First-principles data

* low-density amorphous structure of InGaZnO4 at 5.53 grams per cubic centimetre, O atom (bonded to 1 In, 1 Ga and 1 Zn; 3.47 Å from the defect) at an O vacancy (charge +2; the missing O was bonded to 2 In and 1 Zn; nearest metals Zn at 2.8 Å, In at 2.9 Å, Zn at 3.2 Å, In at 3.3 Å and Ga at 3.6 Å): r²SCAN (remark: not checked against measurements; a learned potential made the glass; without the cell's charged background, about 0.2 eV higher per unit of positive charge; with the core hole its sign may differ) initial-state O 1s binding-energy shift (relative to its element's mean in the defect-free film) -0.22 eV, initial-state O 1s binding-energy shift (relative to the same atom without the defect) 0.07 eV